Calculated properties

amorphous oxide of In and Ga in the atomic ratio 1:1, In atom (bonded to 6 O; to 5 O without the defect; 3.87 Å from the defect) at interstitial H (charge -1; as H on metal; nearest metals Ga at 1.8 Å, In at 1.9 Å, In at 3.0 Å, In at 3.6 Å and In at 3.7 Å) by DFT (r2SCAN) (remark: not checked against measurements; a learned potential made the glass; usually not the lowest form at this charge; includes a lasting rearrangement of the glass; without the cell's charged background, about 0.2 eV higher per unit of positive charge; with the core hole its sign may differ) => initial-state In 1s core-level binding energy shift relative to the In average in the defect-free film -0.45 eV, initial-state contribution to the In 1s binding energy shift, referenced to the same atom with no defect present -0.44 eV
amorphous oxide of In and Zn in the atomic ratio 1:3, Zn atom (bonded to 4 O; 3.83 Å from the defect) at interstitial H (charge +1; as a hydroxyl; nearest metals Zn at 2.4 Å, Zn at 2.4 Å, Zn at 2.6 Å, Zn at 2.6 Å and In at 2.6 Å) by HSE06 on r²SCAN geometries (remark: such values missed their lab check; a learned potential made the glass) => nuclear quadrupole coupling constant C_Q of ⁶⁷Zn 16.1 MHz
isolated Pt adatom on NH-terminated TiN(111) (1 ML NH on the sites of the next N layer) by transition-state theory on rev-vdW-DF2 (remark: the same calculation in r2SCAN+rVV10 missed its lab check on barriers; the adatom is metastable, as it's lower once it enters or rearranges the surface; it has partly or wholly broken a bond of the surface; an idealized termination; the prefactor is assumed, and may be tenfold off) => single-path hopping rate in the most favourable direction at 25 °C 2.1e+10 s⁻¹, single-path hopping rate in the most favourable direction at 100 °C 8.3e+10 s⁻¹, single-path hopping rate in the most favourable direction at 250 °C 4.3e+11 s⁻¹
a-In–Ga–Zn–O with cation ratio In:Ga:Zn = 1:2:1, O atom (bonded to 2 Ga and 1 Zn; 2.76 Å from the defect) at an O vacancy holding one H (charge -1; as H on metal; the missing O was bonded to 1 In, 1 Ga and 1 Zn; nearest metals In at 1.6 Å, Zn at 1.9 Å, Ga at 2.1 Å, Ga at 3.1 Å and Ga at 3.3 Å) by DFT (r2SCAN) (remark: such values missed their lab check; a learned potential made the glass; it may ionize in a larger cell; metals trap two of the electrons, and in HSE06 such forms are almost never as stable as charge +1; includes a lasting rearrangement of the glass) => ¹⁷O quadrupole coupling C_Q (eQV_zz/h) 4.77 MHz, EFG tensor asymmetry 0.47
fluorinated β-Ga2O3(010), with 2.9 terminal F and 8.7 bridging F per nm², etch step *GaF2 + *O + HF(g) + H2O(g) → *GaF2-F + *O-H + H2O(g) (HF splitting its H-F bond over GaF2 and O, with H2O as the proton's relay), at a site with one Ga that starts bonded to F at 1.75, F at 1.99, O at 1.87, O at 1.87 and O at 2.05 Å, 1.37 nm² cell by RPBE//r²SCAN+rVV10 (remark: not checked against measurements; a barrierless path may exist; a higher saddle may lie on the way; the product is barely a minimum; the surface is metastable, as it has a lower form) => reverse activation energy relative to the adsorbed products 0.02 eV
amorphous oxide of In and Zn in the atomic ratio 1:2, O atom (bonded to 4 Zn at 1.92 to 2.04 Å), pristine, quenched model 7 by DFT (r2SCAN) (remark: such values missed their lab check; a learned potential made the glass) => ¹⁷O quadrupole coupling C_Q (eQV_zz/h) -1.14 MHz, EFG tensor asymmetry 0.75
C1 Si1 (P6_3mc, hexagonal), knocked-on carbon atom, polytype 4H, site: one of the inequivalent positions, coordination: 4 Si, cell: 192 atoms at 0 K, recoil direction: [-1 0.52 0.48 0.73], angle to bonded-neighbor direction: 45°, impact parameter: 0.9 Å to Si lying 4.3 Å ahead, recoil energy: 27.1 eV, one run by r²SCAN molecular dynamics => time at which the potential energy reaches its maximum 59.6 fs, PKA displacement at the potential energy maximum 4.38 Å, shortest C-C interatomic distance in the supercell during the trajectory 1.29 Å, minimum C–Si distance reached in the cell 1.43 Å, shortest Si-Si interatomic distance in the supercell during the trajectory 2.33 Å
amorphous Al2SiO5, reaction Si-O + HCl → Si-Cl + H-O of one molecule with one Si-O bond, at one 1.61 Å bond picked for a low product, with the attacked Si bonded to 4 O, and the leaving O to 1 Si and 1 Al at an angle of 113° to the bond, before the molecule comes by r²SCAN+rVV10 (remark: a learned potential made the glass) => net charge on the attacked Si by Bader partitioning 3.22 e, leaving O Bader charge -1.62 e
a-In-Si-Zn-O (In:Si:Zn = 3:1:2) containing an H_i defect, 145-atom cell, configuration 2 by r²SCAN + transition-state theory (remark: a learned potential made the glass; the activation energy is too high, to judge by measurements on In-Ga-Zn oxides) => activation energy of the defect's diffusivity at charge +1, 100 to 400 °C 1.20 eV, log10 of the diffusion prefactor in cm²/s (charge +1, 100 to 400 °C) -2.0
α-cristobalite SiO2(101) with a single-silanol density of 4.9 nm⁻², band of the O-H stretch of OH bonded to Si (mixed with the O-H stretch of OH bonded to B and Hf; 2 modes per cell) at the reacting site after the step B-O-H* + HfCl4 → B-O-HfCl3* + HCl (earlier: BCl3 binds at O-H and loses Cl as HCl, then H2O replaces the grafted group's Cl with OH, releasing HCl (twice)), 1.6 nm² per periodic cell by DFT (PBEsol) (remark: the product may have lower forms) => average length of the stretching bonds 0.977 Å
gaseous GeCl3(OCH2CF3), name: trichloro(2,2,2-trifluoroethoxy)germane by binary-encounter-Bethe (BEB) theory on G0W0 levels//ωB97X-D3(BJ) (remark: not checked against measurements) => electron energy at the peak of the ionisation cross section 85 eV
SiH4 adsorbed on Rh(211) precovered with 1.7 hfac per nm², 1.78 nm² cell, hfac: hexafluoroacetylacetonate by optB88-vdW//rev-vdW-DF2 (remark: the same calculation in rev-vdW-DF2 missed its lab check on clean surfaces; an adsorbed state may be short-lived; only a state on top of the layer, and a chemisorbed one may have been missed; it may split as it lands; the layer has a lower arrangement that the search missed) => energy of adsorption (negative = exothermic) -0.39 eV